compound & space group & method & result \\
\hline
YMnInTe$_3$ & Pnma & r2SCAN+rVV10 & a-axis electron effective mass 0.97 m_e; electron effective mass m$_e$* along the c direction 2.2 m_e; electron effective mass m$_e$* along the b direction 2.8 m_e \\
Li4GeO4 & Cmcm & r²SCAN & a-axis electron effective mass 0.55 m_e; electron effective mass m$_e$* along the b direction 0.60 m_e; electron effective mass m$_e$* along the c direction 0.63 m_e \\
TlCu$_2$O$_2$ & Imma & r²SCAN & electron effective mass m$_e$* along the b direction 1.5 m_e; a-axis electron effective mass 1.6 m_e; electron effective mass m$_e$* along the c direction 4.2 m_e \\
K$_2$Mg$_2$Se$_2$S & C2/m & r2SCAN+rVV10 & electron effective mass m$_e$* at 27° from the (001) normal 0.32 m_e; conduction-band effective mass normal to that direction 0.28 m_e \\
CmBO$_3$ & Pnma & r²SCAN & electron effective mass m$_e$* along the b direction 15 m_e; electron effective mass m$_e$* along the c direction 20 m_e; a-axis electron effective mass 34 m_e \\
BaAl$_4$As$_2$O$_{12}$ & I4/m & r²SCAN & electron effective mass in the ab plane 0.64 m_e; electron effective mass m$_e$* along the c direction 0.54 m_e \\
C$_{13}$H$_{19}$NO$_4$ & P2$_1$ & r2SCAN+rVV10 & electron effective mass m$_e$* along the b direction 4.1 m_e; m$_e$* at 15° from the (100) plane normal 38 m_e \\
Pb$_4$CmF$_{11}$ & R3m & r²SCAN & electron effective mass in the ab plane 14 m_e \\
Ag$_2$HfF$_6$ & P$\bar{6}$2m & r²SCAN & electron effective mass in the ab plane 0.55 m_e; electron effective mass m$_e$* along the c direction 0.59 m_e \\
magnesium manganese orthosilicate (MgMnSiO$_4$) & Pnma & r2SCAN+U & electron effective mass m$_e$* along the b direction 0.42 m_e; a-axis electron effective mass 0.43 m_e; electron effective mass m$_e$* along the c direction 0.44 m_e \\
Sr$_3$Ce$_2$ThP$_6$ & C2/m & r2SCAN+rVV10 & electron effective mass m$_e$* at 3° from the (001) normal 28 m_e \\
YbMgH$_4$ & Cmc2$_1$ & r²SCAN & a-axis electron effective mass 0.94 m_e; electron effective mass m$_e$* along the b direction 1.0 m_e; electron effective mass m$_e$* along the c direction 1.3 m_e \\